Simulation summary

hexagonal CsGdO2 (space group P63/mmc, hexagonal) by TM → largest spin moment on one atom 6.746 μB
tetragonal MnPd5Bi (space group P4/mmm, tetragonal), collinear up-up-down state by PBEsol → largest spin moment on one atom 3.915 μB, density of states within about 0.4 eV of the Fermi level 0.541 states/eV per atom, spin polarisation near the Fermi level 7.00 %
CaNiO2 (space group P4/mmm) by TASK → largest spin moment on one atom 1.599 μB
tetragonal NdBiSbO4I (space group I4/mmm, tetragonal) by v2-sregTM → largest spin moment on one atom 2.764 μB
cubic NaMoIn2F6 (space group Fm-3m, cubic) by LDA → largest spin moment on one atom 1.635 μB
Ag2FeCuP2O8 (space group P-4) by AM05 → largest spin moment on one atom 3.704 μB
trigonal VSnS2Se2 (space group P-3m1, trigonal) by HSE06 → largest spin moment on one atom 1.388 μB
Ta3MoO8 (space group I4/mmm) by r2SCAN → largest spin moment on one atom 1.649 μB
CrSI (space group Pmmn) by rev-vdW-DF2 → largest spin moment on one atom 2.882 μB, magnetocrystalline anisotropy (positive for an easy axis) -0.028 meV/atom, magnetocrystalline anisotropy per volume (positive for an easy axis) -0.178 MJ/m³, orbital moment of the most magnetic element 0.009 μB
monoclinic MgVI4 (space group C2/m, monoclinic), ferromagnetic alignment by HSE06+D3(BJ) → largest spin moment on one atom 2.694 μB
Sr2UNiO6 (space group Fm-3m) by PBEsol → largest spin moment on one atom 1.429 μB
triclinic C10H12Br2CuN4O2 (space group P-1, triclinic), external pressure of 1 GPa by optB86b-vdW → largest spin moment on one atom 0.461 μB
orthorhombic Cr2Se2ClI (space group Pmm2, orthorhombic), under biaxial strain of +3% in the (001) plane, other dimensions fixed by r2SCAN → largest spin moment on one atom 3.200 μB
rhombohedral ZnLa2MnO6 (space group R-3, rhombohedral) by r²SCAN+rVV10 → largest spin moment on one atom 2.614 μB, orbital moment of the most magnetic element -0.018 μB
trigonal Ba2PbMnO6 (space group P-3m1, trigonal), collinear up-up-down state by r2SCAN → largest spin moment on one atom 2.835 μB
Na2ScCrSe4 (space group P2/m), spins parallel by AM05 → largest spin moment on one atom 2.998 μB